Computed values

| Crystal | Symmetry | Case | Theory | Result |
|---|---|---|---|---|
| Al1 Co7 Fe1 Ta3 | #156 | - | r2SCAN meta-GGA | D(E) averaged from about 0.4 eV below to about 0.4 eV above EF 1.019 states/eV per atom; spin polarisation near the Fermi level -23.12 %; max. atomic spin moment ms 2.642 Bohr magnetons |
| Cu3IrZn8 | Pm-3m | - | r2SCAN+SOC | D(E) averaged from about 0.4 eV below to about 0.4 eV above EF 0.350 states/eV per atom |
| Cu1 Fe1 Ge1 | #63 | - | HSE06 hybrid DFT | D(E) averaged from about 0.4 eV below to about 0.4 eV above EF 0.260 states/eV per atom; max. atomic spin moment ms 3.023 Bohr magnetons |
| Nb1 Pt3 S8 | #164 | - | r2SCAN+rVV10 | D(E) averaged from about 0.4 eV below to about 0.4 eV above EF 0.178 states/eV per atom |
| Sc4Mn2Fe2Si3Ge | Pm | +3% biaxial strain in the (010) plane, other dimensions held | r2SCAN meta-GGA | D(E) averaged from about 0.4 eV below to about 0.4 eV above EF 0.618 states/eV per atom; spin polarisation near the Fermi level -26.06 %; max. atomic spin moment ms 3.708 Bohr magnetons; E(ε) − E(0) 19.19 meV/atom; mean in-plane stress (negative in compression) 6.059 GPa |
| pyrite-type palladium disulfide | - | at 4 GPa | rMS-RPBEl | D(E) averaged from about 0.4 eV below to about 0.4 eV above EF 0.554 states/eV per atom |
| Ag1 Au1 Cu4 | #12 | - | DFT-LDA | D(E) averaged from about 0.4 eV below to about 0.4 eV above EF 0.273 states/eV per atom |
| Ti2PtSiGe | Pmc21 | - | HSE06 hybrid DFT | D(E) averaged from about 0.4 eV below to about 0.4 eV above EF 0.428 states/eV per atom |
| Cu2 O6 Sn3 Zn1 | #99 | - | r2SCAN+rVV10 | D(E) averaged from about 0.4 eV below to about 0.4 eV above EF 0.233 states/eV per atom |
| As1 Cr2 Ir1 O8 | #65 | - | DFT (PBEsol) | D(E) averaged from about 0.4 eV below to about 0.4 eV above EF 0.272 states/eV per atom; spin polarisation near the Fermi level 77.55 %; max. atomic spin moment ms 2.277 Bohr magnetons |
| Al6 As7 Bi1 In2 | #156 | - | DFT-LDA | D(E) averaged from about 0.4 eV below to about 0.4 eV above EF 0.148 states/eV per atom |
| Ni1 Pd1 | #63 | ferromagnetic | LAK | D(E) averaged from about 0.4 eV below to about 0.4 eV above EF 1.044 states/eV per atom; spin polarisation near the Fermi level -74.76 %; max. atomic spin moment ms 0.939 Bohr magnetons |
| Al5 Mn3 | #65 | - | r2SCAN meta-GGA | D(E) averaged from about 0.4 eV below to about 0.4 eV above EF 0.370 states/eV per atom; max. atomic spin moment ms 2.998 Bohr magnetons |
| Ge1 Rh4 Ti1 Zn2 | #123 | 33% unlike-species pairs, P4/mmm ordering | r2SCAN meta-GGA | D(E) averaged from about 0.4 eV below to about 0.4 eV above EF 0.300 states/eV per atom; ΔE relative to the P4/mmm ordered structure (100% unlike pairs) -17.34 meV/atom |
| Zr2CrWTa4C8 | P-1 | - | HSE06 hybrid DFT | D(E) averaged from about 0.4 eV below to about 0.4 eV above EF 0.236 states/eV per atom; spin polarisation near the Fermi level -6.91 %; max. atomic spin moment ms 2.574 Bohr magnetons |
| ordered TiTaSe3.5Te0.5 | #6 | - | DFT-LDA | D(E) averaged from about 0.4 eV below to about 0.4 eV above EF 0.471 states/eV per atom |